Computed values

Crystal  Functional  Remark  Log10 of the tunnelling current at breakdown [A/cm²]
3C-SiC voltage-blocking layer 10 µm thick with a dopant concentration of 2·10¹⁵ cm⁻³  Quantum ESPRESSO (PBE)  an upper limit  -20
1 × 10¹⁶ cm⁻³ doped 4H-BN with a thickness of 10 µm  VASP (mBJ)  an upper limit  -20